{"formula": "B2 RuAl", "sg": "#221", "case": "S on the Al site", "xc": "PBEsol", "remark": "not checked against measurements", "principal value of the isotropic elastic dipole tensor, P (positive = expansive) [eV]": -3.7}
{"formula": "diamond cubic Si", "sg": "Fd-3m", "case": "interstitial Tc, in its lowest form at each charge", "xc": "HSE06", "isotropic elastic dipole in charge state +1 with the Fermi level at the VBM (positive for lattice expansion) [eV]": 1.2}
{"formula": "Mg1 O1", "case": "Zr on the Mg site, in its lowest form at each charge", "xc": "r2SCAN", "remark": "not checked against measurements", "isotropic elastic dipole in charge state +2 with the Fermi level at the VBM (positive for lattice expansion) [eV]": 11.2}
{"formula": "cubic TiC", "case": "Pd on the Ti site", "xc": "RPBE", "remark": "not checked against measurements", "principal value of the isotropic elastic dipole tensor, P (positive = expansive) [eV]": 1.8}
{"formula": "CaF2-type CoSi2", "case": "As on the Si site", "xc": "RPBE", "remark": "not checked against measurements", "principal value of the isotropic elastic dipole tensor, P (positive = expansive) [eV]": 3.5}